Computed values

* Ru2TaVO8 (Imm2): MACE-MPA-0 (machine-learned potential) bulk modulus 218 GPa